Calculated properties

A Zn atom (with a share of the trapped electrons; neighbours O at 1.96, 2.06 and 2.20 Å; nearest metal Zn at 2.42 Å; 2.44 Å from the defect) at interstitial H (charge -1; as a hydroxyl; nearest metals Zn at 2.3 Å, Zn at 2.3 Å, Zn at 2.4 Å, Zn at 2.6 Å and Zn at 2.9 Å) in amorphous ternary oxide containing gallium and zinc in a mole ratio of 1 to 5 was studied in LAK on r²SCAN geometries (remark: such values missed their lab check; a learned potential made the glass; it may ionize in a larger cell; metals trap two of the electrons, and in HSE06 such forms are almost never as stable as charge +1; includes a lasting rearrangement of the glass), where its zinc-67 quadrupolar coupling C_Q equals -24.4 MHz and its EFG asymmetry parameter η equals 0.73.
A Zn atom (bonded to 4 O at 1.87 to 2.07 Å) in amorphous ternary oxide containing gallium and zinc in a mole ratio of 1 to 2 (defect-free quenched configuration #7) was studied in r²SCAN (remark: such values missed their lab check; a learned potential made the glass; the sign means little, as η is near 1), where its zinc-67 quadrupolar coupling C_Q equals 20.1 MHz and its EFG asymmetry parameter η equals 0.96.
A Zn atom (neighbours O at 1.98, 1.99 and 2.01 Å; H at 1.76 Å; nearest metal Zn at 2.96 Å; 1.76 Å from the defect) at an O vacancy holding two H (charge +2; as one H on metal and a hydroxyl; the missing O was bonded to 1 In and 3 Zn; nearest metals Zn at 1.9 Å, Zn at 2.0 Å, In at 2.2 Å, Zn at 2.2 Å and Zn at 2.8 Å) in amorphous ternary oxide containing indium and zinc in a mole ratio of 1 to 2 was studied in r²SCAN (remark: such values missed their lab check; a learned potential made the glass), where its zinc-67 quadrupolar coupling C_Q equals -17.0 MHz and its EFG asymmetry parameter η equals 0.72.
Within LAK on r²SCAN geometries, a Zn atom (with a share of the trapped electrons; neighbours O at 1.93, 2.00 and 2.01 Å; nearest metal In at 2.52 Å; 1.86 Å from the defect) at an O vacancy (charge 0; the missing O was bonded to 3 In and 1 Zn; nearest metals In at 1.7 Å, Zn at 1.9 Å, In at 2.5 Å, In at 2.6 Å and In at 3.2 Å) in amorphous multicomponent oxide with In, Ga and Zn cations in a mole ratio of 2:1:3 (remark: such values missed their lab check; a learned potential made the glass; includes a lasting rearrangement of the glass) is found to have a zinc-67 quadrupolar coupling C_Q of 15.6 MHz and an EFG asymmetry parameter η of 0.20.
A Zn atom (bonded to 4 O at 1.96 to 2.04 Å) (the higher in coupling of 2 such) in amorphous ternary oxide containing indium and zinc in a mole ratio of 1 to 5 (defect-free quenched configuration #3) was studied in r²SCAN (remark: such values missed their lab check; a learned potential made the glass), where its zinc-67 quadrupolar coupling C_Q equals 17.1 MHz and its EFG asymmetry parameter η equals 0.78.
Within r²SCAN, a Zn atom (bonded to 3 O and 1 H; to 4 O without the defect; 1.69 Å from the defect) at an O vacancy holding one H (charge +1; as H on metal; the missing O was bonded to 4 Zn; nearest metals Zn at 1.8 Å, Zn at 2.1 Å, Zn at 2.7 Å, Zn at 2.8 Å and Ga at 3.5 Å) in amorphous multicomponent oxide with In, Ga and Zn cations in a mole ratio of 1:3:6 (remark: such values missed their lab check; a learned potential made the glass) is found to have a zinc-67 quadrupolar coupling C_Q of -10.4 MHz and an EFG asymmetry parameter η of 0.66.